compound & symmetry & system & theory & remark & result \\
\hline
dehydrated surface of amorphous SiO2 bearing strained, exposed Si centers and 1.4 free OH groups per square nanometer & - & MoO2Cl2 adsorbed on a full inhibitor layer of aniline (bound by aniline → C6H6N* + H*; 1.4 per nm²), 1.45 nm² supercell & HSE06-D3(BJ)//r²SCAN+rVV10 & not checked against measurements; one patch of a glass that a learned potential made; the slab has a lower form & molecular adsorption energy (negative if bound) -0.82 eV \\
clean molybdenum (110) surface & - & ordered monolayer of the phosphonic acid C10H6F17O3P (R-PO(OH)2 → RPO3H* + ½ H2, R = 1H,1H,2H,2H-perfluorodecyl), 1-molecule cell, 3.58 molecules/nm² & BEEF-vdW on rev-vdW-DF2 geometries & not checked against measurements & reaction energy per molecule (from the uncoated surface and the gas, negative if favourable) -3.17 eV; work function of the uncoated surface 4.79 eV \\
H2 on am-InGaZnO4 with a surface OH concentration of 6.9×10¹⁴ cm⁻² & - & undissociated, 0.86 molecules/nm² & rev-vdW-DF2//r²SCAN+rVV10 & not checked against measurements; one small patch, and a learned potential made the glass; the surface is metastable, as it has a lower form & adsorption energy (negative if bound) -0.11 eV \\
surface reaction CNH_ads → NH_ads + C_ads at the Ni/Si-terminated (111) surface of NiSi & - & - & harmonic transition-state theory on RPBE//rev-vdW-DF2 & the surface itself rearranges & log10 of the backward rate constant in s⁻¹ (300 °C, per site at unit coverages) -3.1 \\
Si3H8 adsorbate on the Co/Si-terminated CoSi(100) facet & - & - & r²SCAN+rVV10//rev-vdW-DF2 & the same calculation in rev-vdW-DF2 missed its lab check; an adsorbate has partly split; some starts fell apart, so it may be short-lived; the slab's lower magnetic state isn't used & adsorption energy (negative if bound) -4.01 eV; formation energy (against SiH4(g) and H2(g)) -3.82 eV \\
the sublimation 1/2 Ga2(C2H7N2)2(Me)4(s) → GaC4H13N2(g) (C2H7N2 has SMILES CN(C)[NH-]) & - & molecular crystal, space group P-1, 1 formula unit per primitive cell & rev-vdW-DF2 & this method missed its lab check on differences between like compounds & change in zero-point energy on sublimation -8.0 kJ/mol \\
the aqueous cleavage of the Si-O bond of Si(OH)2F-OSi(OH)3 (a cluster model of SiO2) by OH⁻ & - & 2 further explicit waters, etchant at 1 mol/L, associative path & DLPNO-CCSD(T)/CBS//B3LYP-D4 plus ωB97M-V/SMD solvation & this method missed its lab check & Gibbs energy barrier at 25 °C (largest rise from the reactants or any minimum reached first) 42.7 kJ/mol; log10 of the Eyring rate per bond in s⁻¹ (25 °C, 1 mol/L of etchant) 5.3 \\
wurtzite GaN & - & boron–vacancy complex (B_Ga–V_Ga), charge 0, spin 3/2, about C1 symmetry, nucleus: Ga with 4 N at 1.92 to 1.95 Å, 5.44 Å from the atom with the most spin & DD-PBE0 on HSE06 geometries & the isotropic part lacks core polarization & isotropic ⁶⁹Ga hyperfine coupling a -32.5 MHz; axial ⁶⁹Ga hyperfine coupling b (A∥ = a + 2b) -0.30 MHz \\
Si-Si bond oxidation in an aqueous medium with HO2⁻ as the oxidant (silicon represented by a SiF3-SiH3 cluster) & - & 3 additional explicit water molecules, 1 M etchant, stepwise oxidation & LC-ωPBE-D3(BJ)/SMD//B3LYP-D4 & this method missed its lab check; in ωB97M-V/SMD it lies below a neighboring minimum, so is no barrier from that side & Gibbs energy of the second transition state relative to the separated reactants (2 H transfers, 25 °C) 4.0 kJ/mol; Gibbs energy of the fourth transition state relative to the separated reactants (Si-O breaks, 25 °C) -28.7 kJ/mol \\
perovskite-type SrZrO3 in which calcium replaces 4 of the strontium atoms in 8 formula units & - & one special quasirandom structure relaxed to zero stress, space group Pm, pseudocubic a ≤ b ≤ c & DFT-LDA & the same calculation in r2SCAN+rVV10 missed its lab check; the perovskite cell's tilts and polarity may come from its cation order; the cell is polar, so this may be a frozen ferroelectric's response & soft-mode frequency along a 57 cm-1; soft-mode frequency along b 164 cm-1; soft-mode frequency along c 211 cm-1; soft-mode share of the ionic permittivity along a 0.13; soft-mode share of the ionic permittivity along b 0.12; soft-mode share of the ionic permittivity along c 0.11 \\
polar orthorhombic (Pca21) Hf0.5Zr0.5O2 & - & (101) film at -2% biaxial strain, one quasi-random Hf16Zr16O64 cell, single domain, axis 1 the long one and 3 along the polarization as counted from fluorite & r2SCAN meta-GGA & not checked against measurements & piezoelectric constant d33,f of a clamped film (along its normal) -6.26 pm/V \\
gas-phase DEA channel Mo(CO)(PF3) + e⁻ → Mo(CO) + PF3⁻ & - & - & CCSD(T)//ωB97X-D3(BJ) & not checked against measurements; some of this molecule's thresholds have a large triples correction; a ground state's spin is unsure & thermochemical threshold energy at 0 K 2.04 eV \\
reactant complex of the gas-phase ligand exchange Al(CH3CH(CH3)O)(CH3)2 + AlH3 → AlH(CH3CH(CH3)O)(CH3) + AlH2(CH3) & - & calculated as a singlet & ωB97X-D3(BJ) & - & entropy at 298 K and 1 bar relative to the separated reactants -173.9 J/(mol K); Al-Al distance (additional bond between the two reactants) 2.68 Å; Al-Al Mayer bond order (additional bond between the two reactants) 0.19; O-Al distance (additional bond between the two reactants) 1.83 Å; O-Al Mayer bond order (additional bond between the two reactants) 0.66; total Hirshfeld charge on the first reactant's atoms 0.08 e \\
monoclinic HfO2 & P21/c & interstitial O, charge +1, spin 1/2, about C1 symmetry, nucleus: Hf with 8 O at 2.04 to 2.77 Å, 2.77 Å from the atom with the most spin & HSE06 hybrid DFT & - & net spin on the atom (in its Voronoi cell) -0.004 electrons; net p spin on the atom (in its PAW sphere) 0.001 electrons; net d spin on the atom (in its PAW sphere) -0.005 electrons \\
gas-phase DEA channel ReO3(OH) + e⁻ → ReO3 + OH⁻ & - & - & r²SCAN-D4//ωB97X-D3(BJ) & not checked against measurements & thermochemical threshold energy at 0 K 3.10 eV \\
bare W(110) & - & reaction Mo(CO)6 → Mo(CO)5* + CO* at a full inhibitor layer of N,N-dimethylaniline (bound by PhNMe2 → C8H10N* + ½ H2; 2.0 per nm²), less one molecule per cell,, 1.48 nm² cell, gas at 10 Pa & transition-state theory on optB88-vdW//r²SCAN+rVV10 & not checked against measurements; from a constrained structure, not a true saddle; other bonds change too; the product can fall back, so it assumes a further step that takes 1 s; with estimated vibrations & log10 of the net rate per site in s⁻¹, ignoring competing reactions (150 °C) 1.2; log10 of the net rate per site in s⁻¹, ignoring competing reactions (250 °C) 0.9; log10 of the net rate per site in s⁻¹, ignoring competing reactions (350 °C) 0.8 \\
4H-SiC & - & oxygen interstitial defect (O_i), total magnetic moment 1 μB for q = -1 and 0 μB for q = -2, metastable configuration at q = -1 & DD-r²SCAN & one charge is never the lowest (negative U); the carrier changes its orbital on the way; such barriers missed their lab check, and real ones can be far lower & classical capture barrier from the configuration-coordinate curves (electron capture at charge -1) 0.36 eV; Marcus capture barrier (electron capture at charge -1) 0.93 eV; Marcus capture barrier (hole capture at charge -2) 0.02 eV \\
gaseous NiHCl3 & - & - & ωB97X-D3(BJ) & a species has a lower, rearranged form & dipole moment 1.13 D \\
reaction Nb(CH3NCH2)(N(CH3)2)* → Nb(N(CH3)2)* + CH3NCH2* on Si-terminated NbSi2(10-12) & - & - & optB88-vdW//rev-vdW-DF2 & the same calculation in rev-vdW-DF2 missed its lab check; the saddle has no imaginary mode on a rigid slab & activation barrier from the adsorbed reactant 1.18 eV \\
wurtzite AlN co-doped with Ga (16.7% of cation sites) and Gd (16.7% of cation sites) & - & cell and ions relaxed to zero stress, single Al32Ga8Gd8N48 SQS cell & DFT-LDA & - & static permittivity perpendicular to c (at fixed strain) 10.12; static permittivity along c (at fixed strain) 12.03 \\
clean Si(001)-2×1 & - & gain peak (mostly the Si-H stretch of SiH bonded to three Si) in the infrared difference spectrum (after less before, reacting groups only, field normal to the surface, 20 cm-1 line width) of the step H2O(g) → OH* + H* (at the two atoms of one dimer (bare Si and bare Si)), 2.4 nm² cell & r²SCAN+rVV10 & not checked against measurements; this method's intensities are noisy on Si and Ge, and weak ones by twofold or more; the product may have lower forms & infrared intensity gained (per cell, as that of one line of the same height) 14 km/mol \\
chlorine-passivated (2×1) reconstruction of the silicon (001) surface, outside the reaction site & - & reaction Cl* + H* → HCl(g) (recombinative desorption) at the two atoms of one dimer (Ge-Cl and Ge-H), 2.36 nm² surface cell & ωB97M-V//r²SCAN+rVV10 with a CCSD(T) cluster correction & not checked against measurements & reaction energy (to the separated products) 2.09 eV; reaction energy (to the adsorbed products, before desorption) 1.64 eV; desorption energy of the gaseous product 0.44 eV \\
*SiHCl → *SiH + *Cl over Ir(111) & - & - & rev-vdW-DF2 & not checked against measurements & reaction energy (each species adsorbed separately) -0.22 eV \\
a-WO3 with 4.1 OH/nm² (W native oxide model) & - & reaction O-H* + HfCp(OMe)3 → O-Hf(C5H5)(OMe)2* + MeOH (HfCp(OMe)3 = (cyclopentadienyl)trimethoxohafnium), 1.46 nm² slab cell, gas phase at 10 Pa & transition-state theory on HSE06-D3(BJ)//r²SCAN+rVV10 & r2SCAN+rVV10 missed its lab check on sticking probabilities; a structure isn't fully relaxed; an upper limit; no saddle was found; one patch of a glass that a learned potential made; the adsorbed molecule has a nearly broken bond & log10 of the net rate per site in s⁻¹, ignoring competing reactions (150 °C) 4.1; log10 of the net rate per site in s⁻¹, ignoring competing reactions (250 °C) 4.1; log10 of the net rate per site in s⁻¹, ignoring competing reactions (350 °C) 4.1; log10 of the net rate per site in s⁻¹, ignoring competing reactions (450 °C) 4.0 \\
amorphous indium gallium oxide with an atomic In:Ga ratio of 1:1 & - & O atom (bonded to 2 In and 1 Ga at 1.87 to 2.09 Å), quenched structure 3, no defects & HSE06 on r²SCAN geometries & such values missed their lab check; a learned potential made the glass & quadrupole coupling C_Q of ¹⁷O 3.35 MHz \\
the gas-phase reaction GeCl4 + NH3 → GeCl3(NH2) + HCl & - & - & r²SCAN-D4//PBE0-D3(BJ) & not checked against measurements & reaction enthalpy at 298 K 38.1 kJ/mol \\
fourth transition state in the aqueous cleavage of the Si-O bond of Si(OH)3-OAl(OH)2(H2O) (a cluster model of a silicate of Al) by HF & - & 3 further explicit waters, etchant at 1 mol/L, associative path; at this point: 2 H transfers & B3LYP-D4/C-PCM & - & Si-O distance (bond to the leaving group) 1.827 Å; magnitude of the imaginary frequency 518 cm-1 \\
WF6 on the hydroxylated (0001) face of alpha-phase Al2O3 bearing 15.3 bridging OH nm⁻² & - & undissociated, 0.73 molecules/nm² & r²SCAN+rVV10 & a bond of the surface opens & shortest bond from adsorbate W to surface O 1.96 Å; shortest hydrogen bond (O-H···F, from the surface's H to the acceptor) 1.78 Å; largest change in W-F bond length on adsorption 0.089 Å \\
amorphous In-Ga oxide (In:Ga = 1:2) & - & Ga atom (neighbours O at 1.84, 1.85, 1.86 and 1.88 Å; nearest metal Ga at 2.87 Å; 2.15 Å from the defect) at an O vacancy (charge +2; the missing O was bonded to 4 Ga; nearest metals Ga at 2.1 Å, Ga at 2.1 Å, Ga at 2.1 Å, Ga at 2.2 Å and Ga at 3.3 Å) & LAK ΔSCF on r²SCAN geometries & not checked against measurements; a learned potential made the glass; without the cell's charged background, about 0.2 eV higher per unit of positive charge & core-level Ga 2p binding-energy shift (relative to its element's mean in the defect-free film) 0.67 eV \\
reactant adduct in the vapor-phase protolysis step NbF5 + N2H4 → Nb(NH2NH)F4 + HF & - & calculated as a singlet & PBE0-D3(BJ)//ωB97X-D3(BJ) & not checked against measurements & enthalpy at 298 K relative to the separated reactants -118.7 kJ/mol \\
TiN(001)/a-HfO2/a-SiO2/TiN(001) with 1.7 nm⁻² of excess O & - & O vacancy (4.5 Å into the amorphous HfO2 from the electrode's outer plane; nearest its centre are Hf at 2.0 Å, Hf at 2.1 Å and Hf at 2.1 Å) in a stack & PBEsol on r²SCAN geometries & atoms' shifts narrowly missed their lab check; one small model of the interface; a lower structure may be missing & initial-state Hf 4f binding-energy shift caused by the defect (one atom 2.0 Å from the defect's centre) 0.15 eV; initial-state Hf 4f binding-energy shift caused by the defect (one atom 2.1 Å from the defect's centre, the lower in value of 2 sorts there) -0.28 eV; initial-state Hf 4f binding-energy shift caused by the defect (one atom 2.1 Å from the defect's centre, the higher in value of 2 sorts there) -0.02 eV; initial-state O 1s binding-energy shift caused by the defect (one atom 2.4 Å from the defect's centre) 0.06 eV; initial-state O 1s binding-energy shift caused by the defect (one atom 2.6 Å from the defect's centre) 0.11 eV; initial-state O 1s binding-energy shift caused by the defect (one atom 2.7 Å from the defect's centre) 0.18 eV \\
Ru(0001) surface covered by a quarter monolayer of oxygen on hcp sites in a (2×2) pattern & - & reaction RuO4 → RuO3* + O*, 1.01 nm² slab cell, gas phase at 10 Pa & transition-state theory on r²SCAN+rVV10 & this method missed its lab check on sticking probabilities; a lower, reacted state exists & Arrhenius activation energy of the reaction from the adsorbed state (250 °C) 0.27 eV; log10 of the prefactor of the reaction from the adsorbed state in s⁻¹ (250 °C) 13.0; log10 of the rate constant of the reaction from the adsorbed state in s⁻¹ (250 °C) 10.4; log10 of the reverse rate constant in s⁻¹ (250 °C) 11.0; log10 of the forward rate per site in s⁻¹, ignoring the reverse reaction (250 °C) 4.3 \\